* CaCoGa$_{4}$ [Pmma, #51]: DFT-r2SCAN bare conduction-electron plasma energy E$_{p}$ 3.67 eV, lowest principal unscreened plasma frequency 3.16 eV, first (lowest) plasmon energy 14.28 eV, solar absorptance at zero transmittance 43 %, light transmittance τ$_{v}$ of a 10 nm layer 15 %, width of the hyperbolic region 0.00 eV
* Y3Pd20Ge6 [Fm-3m]: DFT-r2SCAN bare conduction-electron plasma energy E$_{p}$ 2.83 eV, plasmonic figure of merit −ε′/ε″ at 633 nm 0.30, solar absorptance at zero transmittance 43 %, light transmittance τ$_{v}$ of a 10 nm layer 35 %, mean interband ε″ (800–2500 nm) 38
* Rh5Zn4Ge [P4/mmm]: DFT-r2SCAN bare conduction-electron plasma energy E$_{p}$ 5.21 eV, lowest principal unscreened plasma frequency 3.83 eV, first (lowest) plasmon energy 19.30 eV, plasmonic figure of merit −ε′/ε″ at 633 nm 0.11, solar absorptance at zero transmittance 40 %, light transmittance τ$_{v}$ of a 10 nm layer 29 %
* La2CuZn3 [Pmm2]: DFT-r2SCAN bare conduction-electron plasma energy E$_{p}$ 3.79 eV, lowest principal unscreened plasma frequency 3.56 eV, first (lowest) plasmon energy 12.17 eV, plasmonic figure of merit −ε′/ε″ at 633 nm 0.72, solar absorptance at zero transmittance 33 %, light transmittance τ$_{v}$ of a 10 nm layer 32 %